First-principles data

Formula; Symmetry; System; Method; Result
orthorhombic Sn2InNa; P2_12_12_1; temperature: 300, bands: hse06, carriers: electrons, doping: 19; AMSET without the carriers' screening of phonons (r2SCAN's bands fitted to HSE06's, with spin-orbit coupling); "n-type Seebeck coefficient S (10¹⁹ cm⁻³, 300 K, AMSET) -137 μV/K; (S²σ)_max along the best-performing axis (n-type, T = 300 K, AMSET) 38.2 μW/(cm K²); n-type power factor anisotropy at room temperature (AMSET, best-axis peak over worst-axis value at the same doping) 1.2"
stannite ZnCu2GeS4; -; temperature: 300, bands: hse06, carriers: electrons, doping: 19; AMSET without the carriers' screening of phonons (r2SCAN's bands fitted to HSE06's, with spin-orbit coupling); "n-type Seebeck coefficient S (10¹⁹ cm⁻³, 300 K, AMSET) -127 μV/K; AMSET power factor at room temperature and optimal electron doping 4.6 μW/(cm K²); (S²σ)_max along the best-performing axis (n-type, T = 300 K, AMSET) 4.8 μW/(cm K²); n-type power factor anisotropy at room temperature (AMSET, best-axis peak over worst-axis value at the same doping) 1.1; zT_max (n-type, 300 K, assumed κ_lat) 0.13"
NaSrP; P-62m; temperature: 300, bands: hse06, carriers: electrons, doping: 19; AMSET (r2SCAN's bands fitted to HSE06's, without spin-orbit coupling); "n-type Seebeck coefficient S (10¹⁹ cm⁻³, 300 K, AMSET) -115 μV/K; AMSET power factor at room temperature and optimal electron doping 3.4 μW/(cm K²); (S²σ)_max along the best-performing axis (n-type, T = 300 K, AMSET) 6.6 μW/(cm K²); n-type power factor anisotropy at room temperature (AMSET, best-axis peak over worst-axis value at the same doping) 3.9; zT_max (n-type, 300 K, assumed κ_lat) 0.09"
CdAlBiTe; Pca21; temperature: 300, bands: hse06, carriers: electrons, doping: 19; AMSET (r2SCAN's bands fitted to HSE06's, with spin-orbit coupling); "n-type Seebeck coefficient S (10¹⁹ cm⁻³, 300 K, AMSET) -45 μV/K; AMSET power factor at room temperature and optimal electron doping 8.7 μW/(cm K²); (S²σ)_max along the best-performing axis (n-type, T = 300 K, AMSET) 10.2 μW/(cm K²); n-type power factor anisotropy at room temperature (AMSET, best-axis peak over worst-axis value at the same doping) 1.4; zT_max (n-type, 300 K, assumed κ_lat) 0.21"